Formula  Symmetry  Method  Remark  Result
Ti$_{4}$FePd$_{3}$  P4/mmm, no. 123  EAM (force field)  -  Voigt–Reuss–Hill shear modulus 34.80 GPa; E$_{Hill}$ 95.45 GPa; C11 181.4 GPa; C12 76.31 GPa; C13 116.3 GPa; C33 133.6 GPa
NiPtAl  Pnma, no. 62  PET-OMat-S (machine-learned potential)  -  Voigt–Reuss–Hill shear modulus 63.44 GPa; E$_{Hill}$ 170.8 GPa; frequency of the highest optical mode at Γ in the computed cell 334.2 1/cm; mixing energy relative to Ni$_{2}$Al and Pt$_{2}$Al in the Pnma structure -46.08 meV/atom; Poisson's ratio (Hill) 0.346; longitudinal wave velocity of the polycrystalline aggregate 4.807 km s⁻¹
Ni$_{2}$Cu$_{3}$Ag$_{3}$Al$_{2}$  Pm, no. 6  MACE-MPA-0 (machine-learned potential)  -  Voigt–Reuss–Hill shear modulus 37.72 GPa; E$_{Hill}$ 101.2 GPa; frequency of the highest optical mode at Γ in the computed cell 336.7 1/cm; mixing energy relative to NiCu$_{3}$Al and NiAg$_{3}$Al in the R3m structure 29.72 meV/atom; Poisson's ratio (Hill) 0.342; longitudinal wave velocity of the polycrystalline aggregate 4.435 km s⁻¹
CaPb3Cu4As4F4  I4mm  PET-MAD-S 1.6 (machine-learned potential)  -  Voigt–Reuss–Hill shear modulus 19.27 GPa; E$_{Hill}$ 52.59 GPa; frequency of the highest optical mode at Γ in the computed cell 351.7 1/cm; mixing energy relative to CaCuAsF and PbCuAsF in the P4/nmm structure -2.083 meV/atom; Poisson's ratio (Hill) 0.365; longitudinal wave velocity of the polycrystalline aggregate 3.466 km s⁻¹
Ca$_{2}$SF$_{2}$  I4/mmm, no. 139  PBEsol  doubtful: it relaxed to a cell whose proportions differ from the given one's by over 8%  Voigt–Reuss–Hill shear modulus 22.49 GPa; E$_{Hill}$ 60.84 GPa; C11 150.6 GPa; C12 26.07 GPa; C13 31.53 GPa; C33 139.5 GPa
KGeF$_{2}$Cl  P2$_{1}$/m, no. 11  SevenNet-l3i5 (machine-learned potential)  -  Voigt–Reuss–Hill shear modulus 5.24 GPa; E$_{Hill}$ 13.47 GPa; Poisson's ratio (Hill) 0.286; longitudinal wave velocity of the polycrystalline aggregate 2.557 km s⁻¹; transverse wave speed c$_{T}$ in a polycrystalline solid 1.400 km s⁻¹; Debye temperature derived from elastic moduli 163.4 K
Co$_{3}$RuAg$_{6}$Cu$_{6}$  Pm, no. 6  MACE-MPA-0 (machine-learned potential)  -  Voigt–Reuss–Hill shear modulus 43.02 GPa; E$_{Hill}$ 115.2 GPa; frequency of the highest optical mode at Γ in the computed cell 235.9 1/cm; mixing energy relative to Co$_{2}$Ag$_{3}$Cu$_{3}$ and Ru$_{2}$Ag$_{3}$Cu$_{3}$ in the R$\bar{3}$m structure 1.453 meV/atom; Poisson's ratio (Hill) 0.339; longitudinal wave velocity of the polycrystalline aggregate 4.326 km s⁻¹
La$_{2}$BiTe  R$\bar{3}$m, no. 166  MACE-MPA-0 (machine-learned potential)  -  Voigt–Reuss–Hill shear modulus 24.03 GPa; E$_{Hill}$ 61.96 GPa; C11 81.07 GPa; C12 27.48 GPa; C13 39.93 GPa; C33 64.26 GPa